DFT results

When cubic Ti3ON3 (#217) is calculated with r²SCAN, the shear modulus is 125 GPa and the Young's modulus is 304 GPa.

When trirutile Fe2TeO6 is calculated with r2SCAN+U, the shear modulus is 101 GPa and the Young's modulus is 260 GPa.